At the PBEsol level, V5CN4 in P-6m2, hexagonal shows a logarithmic mean energy of the phonons that couple of 45.2 meV and a product of λ and the phonons' mean square energy of 717 meV². According to r2SCAN, TiVAl4B12 in P6mm, hexagonal has a logarithmic mean energy of the phonons that couple of 47.4 meV, a London penetration depth without defects in r2SCAN of 54 nm, a coherence length without defects in r2SCAN of 74 nm, a spread of the superconducting gap over the Fermi surface in r2SCAN of 95 % and a product of λ and the phonons' mean square energy in r2SCAN of 2298 meV². According to r2SCAN, CoNiSiP in Pmc2_1, orthorhombic (spin-orbit: if heavy) has a logarithmic mean energy of the phonons that couple of 25.3 meV and a product of λ and the phonons' mean square energy in r2SCAN, with any correction for spin-orbit coupling of 237 meV². At the r2SCAN level, Y3InO in Pm-3m, cubic (spin-orbit: if heavy) shows a logarithmic mean energy of the phonons that couple of 18.6 meV, a London penetration depth without defects in r2SCAN, with any correction for spin-orbit coupling of 61 nm, a coherence length without defects in r2SCAN, with any correction for spin-orbit coupling of 1093 nm and a product of λ and the phonons' mean square energy in r2SCAN, with any correction for spin-orbit coupling of 239 meV². At the PBEsol level, La6YCd in R32, rhombohedral (remark: relaxed again into space group Fm-3m) shows a logarithmic mean energy of the phonons that couple of 7.1 meV, a London penetration depth without defects of 86 nm, a coherence length without defects of 37 nm, a spread of the superconducting gap over the Fermi surface of 17 % and a product of λ and the phonons' mean square energy of 67 meV². At the r2SCAN level, LiMo3N4 in R3m, rhombohedral shows a logarithmic mean energy of the phonons that couple of 36.9 meV, a London penetration depth without defects in r2SCAN of 89 nm, a coherence length without defects in r2SCAN of 32 nm, a spread of the superconducting gap over the Fermi surface in r2SCAN of 58 % and a product of λ and the phonons' mean square energy in r2SCAN of 1367 meV². At the r2SCAN level, Ti4N3 in Cmmm, orthorhombic (spin-orbit: if heavy) shows a logarithmic mean energy of the phonons that couple of 34.8 meV, a London penetration depth without defects in r2SCAN, with any correction for spin-orbit coupling of 58 nm, a coherence length without defects in r2SCAN, with any correction for spin-orbit coupling of 230 nm, a spread of the superconducting gap over the Fermi surface in r2SCAN, with any correction for spin-orbit coupling of 85 % and a product of λ and the phonons' mean square energy in r2SCAN, with any correction for spin-orbit coupling of 882 meV². According to r2SCAN, ScBe2C2 in P-3m1, trigonal (spin-orbit: if heavy) has a logarithmic mean energy of the phonons that couple of 54.3 meV, a London penetration depth without defects in r2SCAN, with any correction for spin-orbit coupling of 43 nm, a coherence length without defects in r2SCAN, with any correction for spin-orbit coupling of 147 nm, a spread of the superconducting gap over the Fermi surface in r2SCAN, with any correction for spin-orbit coupling of 24 % and a product of λ and the phonons' mean square energy in r2SCAN, with any correction for spin-orbit coupling of 1796 meV².